Computed values

monoclinic hafnium(IV) oxide, Mg_Hf–C_O pair, charge 0, at a 3-fold site of O, C1 symmetry, atom: the defect's C, with 1 O, 3 Hf and 1 Mg as neighbours by r²SCAN → largest principal self-force constant with all other atoms frozen 41.9 eV/Å², on-site IFC (intermediate axis, other atoms fixed) 8.92 eV/Å², on-site IFC (softest axis, other atoms fixed) 5.24 eV/Å²
gaseous Ti(NH2)2(NMe2)2, name: diamidobis(dimethylamido)titanium by B2GP-PLYP-D3(BJ)//ωB97X-D3(BJ) (remark: not checked against measurements) → ionisation energy (vertical) 7.77 eV, adiabatic IP 6.94 eV, adiabatic EA 0.09 eV, anion VDE 0.60 eV
glassy SiO_x at x = 1.5 (Si₄₄O₆₆ structural model), reaction Si-O + HF → Si-F + H-O of one molecule with one Si-O bond, at one 1.63 Å bond picked as typical, with the attacked Si bonded to 3 O and 1 Si, and the leaving O to 2 Si at an angle of 146° to the bond, in the product by r2SCAN+rVV10 (remark: the glass is a bond-switching model) → Bader atomic charge Q of the attacked silicon centre 2.43 e, q_Bader(leaving O) -1.47 e, q_Bader(F of the molecule) -0.86 e, net Bader charge on the transferring H 0.67 e
tetragonal rutile tin(IV) oxide, Va_O–N_O pair, most stable configuration of each charge state by HSE (remark: not checked against measurements) → lowest eigenvalue of the elastic dipole tensor in charge state +1, with the Fermi level at the VBM (positive for lattice expansion) -2.2 eV, median eigenvalue of Pij for q = +1 and EF = Ev (positive = lattice expansion) 6.8 eV, largest principal elastic dipole component, q = +1, Fermi level referenced to and set at the VBM (positive sign for lattice dilation) 9.2 eV
non-crystalline Ga-Zn oxide of metal composition Ga:Zn = 5:1, O atom (bonded to 3 Ga; 3.08 Å from the defect) at interstitial H (charge -1; as a hydroxyl; nearest metals Ga at 2.4 Å, Ga at 2.4 Å, Zn at 2.9 Å, Ga at 2.9 Å and Ga at 3.3 Å) by r²SCAN (remark: such values missed their lab check; a learned potential made the glass; metals trap two of the electrons, and in HSE06 such forms are almost never as stable as charge +1) → ¹⁷O C_Q 5.60 MHz, quadrupole asymmetry parameter η 0.16
SiO₂/strained-Si₀.₇₅Ge₀.₂₅(001) (in-plane lattice constant of Si), O atom (bonded to 2 Si at 1.62 Å with an angle of 148°; 2.4 Å from the defect's centre; 5.5 Å into the amorphous SiO2 from the interface) at an O vacancy (charge 0; 4.5 Å into the amorphous SiO2 from the interface) in a stack by HSE06 ΔSCF (remark: atoms' shifts narrowly missed their lab check; one small model of the interface; the alloy is an ordered stand-in) → ΔEB(O 1s) referenced to the average line position inside the a-SiO₂ layer without the defect -0.21 eV
In-Ga-Zn oxide (amorphous, 2:1:2 metal atomic ratio), O atom (bonded to 4 In; 3.81 Å from the defect) at an O vacancy (charge 0; the missing O was bonded to 1 In, 1 Ga and 1 Zn; nearest metals Zn at 1.7 Å, In at 1.8 Å, Ga at 2.4 Å, Zn at 2.9 Å and In at 3.2 Å) by LAK on r2SCAN geometries (remark: such values missed their lab check; a learned potential made the glass) → ¹⁷O C_Q -2.75 MHz
indium gallium zinc oxide (InGaZnO₄) in P2/m, Zn_Ga–Si_Ga pair, Ga and Zn ordered in rows, charge 0, atom: O with 1 Si at 1.64 Å and 2 Zn at 2.03 to 2.13 Å, 1.6 Å from the defect by PBEsol ΔSCF on r2SCAN geometries (remark: such values missed their lab check) → O 1s core-level shift relative to the same site in the perfect crystal 0.20 eV, O 1s core-level shift with respect to the site-averaged pristine bulk value 0.47 eV
reaction SiBr4* → SiBr3* + Br* on Si-terminated ZrSi2(021) (axes c < a < b) by rev-vdW-DF2 (remark: this method missed its lab check) → activation energy (Ea) relative to the adsorbed reactant state 0.08 eV, apparent activation barrier, referenced to the gas-phase reactant -0.42 eV
aqueous-phase NH₃ attack cleaving the Ti–N linkage of the Ti(OH)₃-NHTi(OH)₃ cluster representing an oxidized titanium nitride surface, 3 added explicit waters, c(etchant) = 1 mol/L, via initial addition of the new group to the metal by PBE0-D3(BJ)/SMD//B3LYP-D4 (remark: this method missed its lab check; includes the metal's uptake of water; the metal may hold too few waters; forms with a further bridge, which can be much lower, were left out) → Gibbs free energy of the reactant complex relative to the separated reactants at 25 °C -29.1 kJ/mol, ΔG of TS1 for Ti-N bond formation at 25 °C with respect to the separate reactants 13.7 kJ/mol, Gibbs free energy of the intermediate (bond intact, new non-water ligand on the metal) relative to the separated reactants at 25 °C -18.8 kJ/mol, Gibbs energy at 25 °C of the second transition state, where the titanium–nitrogen bond breaks, referenced to infinitely separated reactants 1.5 kJ/mol, free energy of the product complex with respect to the isolated reactants at 25 °C -62.2 kJ/mol
clean Cu₂O(111) surface, ordered monolayer of the carboxylic acid C12H22O2 (R-COOH → RCOO* + H*, R = undec-10-enyl, H* on a surface anion), packing density 4.84 molecules/nm², 3 per supercell by rev-vdW-DF2 (remark: this kind of calculation missed its lab check; such tilts were far too large; a non-stoichiometric surface may be more stable; not every molecule is bonded to the surface; protons moved, so the layer isn't quite the equation's product; includes a rearrangement of the surface) → mean θ_tilt (tail axis to surface normal) 34.7 deg
the gas-phase reaction B(NEtMe)3 + H2S → B(NEtMe)2(SH) + HNEtMe by PBE0-D3(BJ) (remark: not checked against measurements; the barrier from the reactants' complex may be much higher) → one-step activation enthalpy at 298 K relative to the separated reactants 66.8 kJ/mol, ΔS^‡ of the elementary step at 298 K and 1 bar, vs. separated reactants -161 J/(mol K)
Mo(111) slab with a SiH₃ adsorbate layer, slab cell with a surface area of 1.2 nm² by r2SCAN+rVV10//rev-vdW-DF2 (remark: lies above a mixture of thinner and denser layers in rev-vdW-DF2) → adlayer formation energy per adsorbate at 1.7/nm², with gaseous SiH₄ and H₂ as reference states -3.08 eV, adlayer formation energy per adsorbate at 2.5/nm², with gaseous SiH₄ and H₂ as reference states -3.17 eV, adlayer formation energy per adsorbate at 3.3/nm², with gaseous SiH₄ and H₂ as reference states -3.24 eV, adlayer formation energy per adsorbate at 4.2/nm², with gaseous SiH₄ and H₂ as reference states -3.26 eV
the aqueous cleavage of the Si-N bond of Si(NH2)F2-NH2 (a cluster model of silicon nitride) by acid hydrolysis with H3O⁺, 3 further explicit waters, etchant at 1 mol/L, associative path by ωB97M-V/SMD//B3LYP-D4 (remark: this method missed its lab check; the change with temperature is unreliable; another path, with a much lower barrier, may be taken instead; ωB97M-V's Si-N barriers are far below those from measured etch rates) → overall free-energy barrier ΔG‡ (80 °C, largest climb from the reactants or any earlier minimum) 58.1 kJ/mol, log₁₀(k_TST/s⁻¹) per bond (80 °C, [etchant] = 1 M) 4.3, overall free-energy barrier ΔG‡ (160 °C, largest climb from the reactants or any earlier minimum) 57.6 kJ/mol, log₁₀(k_TST/s⁻¹) per bond (160 °C, [etchant] = 1 M) 6.0
amorphous TiO₂ film surface with an areal OH density of 4.1/nm², reaction MoO2Cl2 → MoO2Cl* + Cl*, in-plane cell area 1.46 nm² by r2SCAN+rVV10 (remark: one patch of a glass that a learned potential made) → d_Mo-O (new bond, product state) 2.10 Å, d_Cl-Ti (new bond, product state) 2.25 Å
free pair of neutral gallium and antimony atoms, lowest state found, E(AB) − E(A) − E(B) by scalar-relativistic ωB97M-V (remark: not checked against measurements) → interatomic potential energy U(r) at r = 1.3 Å 43.34 eV, interatomic potential energy U(r) at r = 1.4 Å 27.93 eV, interatomic potential energy U(r) at r = 1.5 Å 17.89 eV, interatomic potential energy U(r) at r = 1.6 Å 11.24 eV, interatomic potential energy U(r) at r = 1.8 Å 3.879 eV, interatomic potential energy U(r) at r = 2 Å 0.751 eV
intermetallic Au₂HfAl in Fm3̄m, geometry optimized at the r²SCAN level by HSE06 + Boltzmann transport with a constant mean free path (remark: the same calculation in r2SCAN missed its lab check; the lattice has imaginary phonons at 295 K in one or more functionals) → apparent Hall density at T = 295 K based on the magnitude of the average RH 1.51 ×10²² cm⁻³, μ_Hall/ℓ (T = 295 K, MFP ℓ in nm) 3.03 cm²/Vs
Si0.5Ge0.5(100)-(2×1), with one H on each dimer atom, etch step (*Ge)2(*SiH)GeH + HCl(g) → (*Ge)(*SiH)GeHCl + *GeH (HCl breaking the Ge-Ge back bond), 1.22 nm² cell by r2SCAN+rVV10 (remark: one random arrangement of the alloy) → zero-point energy change upon adsorption prior to reaction 0.03 eV, zero-point energy correction to the reaction energy, from separated reactants to product 0.05 eV
Si-substituted HfO₂ with the tetragonal P42/nmc structure and an Si cation fraction of 6.25%, in-plane lattice fixed to the polar phase's (111) plane at +2% biaxial strain, most stable orientation of this phase, one Hf₃₀Si₂O₆₄ special quasirandom structure by LDA (remark: not checked against measurements; the tetragonal cell is distorted, and is tetragonal only on average) → direction-averaged optical permittivity 5.02
gaseous CrO2Me, name: methyldioxochromium by ωB97M-V//ωB97X-D3(BJ) (remark: not checked against measurements) → adiabatic IP (cation undergoes rearrangement) 7.61 eV
gaseous [ZnCl(SMe)]2 by PBE0-D3(BJ) → d(Zn-Cl), centre to ligand 2.117 Å, d(Zn-S), centre to ligand 2.319 Å, q_IAO of the central Zn 1.29 e, QTAIM charge on the central Zn 1.00 e, separation of the two central atoms 2.905 Å
In-Ga-Zn oxide (amorphous, 2:2:1 metal atomic ratio), In atom (bonded to 5 O at 2.05 to 2.37 Å), melt-quench model no. 4, without defects by r²SCAN (remark: such values missed their lab check, which had only other elements; a learned potential made the glass; the sign means little, as η is near 1) → ¹¹⁵In NMR quadrupolar coupling parameter C_Q -205 MHz, quadrupole asymmetry parameter η 0.98
the reaction WOCl* → WO* + Cl* on W(110) by RPBE//rev-vdW-DF2 → activation energy (Ea) relative to the adsorbed reactant state 0.80 eV
adsorbate-free Si(100) with buckled Si-Si dimers in a p(2×2) arrangement, F atom (in C4F6, which has no bond to the surface; bonded to C; F-C 1.30 Å; one of 2 alike) of reacted octafluorocyclobutane (split into C4F6 (with no bond to the surface) and 2 × F (on Si)), coverage 0.85 × 10¹⁴ cm⁻² by r2SCAN ΔSCF on r2SCAN+rVV10 geometries (remark: not checked against measurements; other products may be lower; less sure, as electrons probably drifted into a level that the hole pulls down) → F 1s binding energy minus that of F bonded to C in gaseous C₄F₈ -0.78 eV, final-state contribution to the F 1s core-level shift relative to F bonded to C in gas-phase C₄F₈ -1.27 eV